First-principles data

| formula | symmetry | system | theory | remark | D(E) averaged from about 0.4 eV below to about 0.4 eV above EF [states/eV per atom] |
|---|---|---|---|---|---|
| monoclinic Mo₄Se₃Te₅ | Pm, no. 6 | In substitutional on Mo (site 4 of 4), 25% In doping | LDA | - | 0.484 |
| cubic Rb₂WCl₆ | Fm3̄m, no. 225 | - | LAK | doubtful | 0.800 |
| hexagonal TaWC₂ | P6̄m2, no. 187 | - | PBE | - | 0.495 |
| monoclinic TiNbAl₆ | C2/m, no. 12 | neutral vacancy on the Al sublattice (next to 8 Al, 1 Nb and 3 Ti), supercell of 24 atoms | r²SCAN+rVV10 | - | 0.447 |
| orthorhombic TaNbN₂ | Pmm2, no. 25 | neutral vacancy on the Ta sublattice, supercell of 32 atoms | AM05 | - | 0.236 |
| monoclinic Ag₄PdCuSn₂ | Pm, no. 6 | - | PBEsol | - | 0.310 |
| tetragonal Sr₂TiRuO₆ | P4/mmm, no. 123 | neutral vacancy on the O sublattice (next to 2 Ti), supercell of 30 atoms | PBE | - | 0.325 |
| SnGe3 | R3m | In substituting for Ge (next to 1 Ge and 3 Sn), 1 in 21 | PBEsol | - | 0.158 |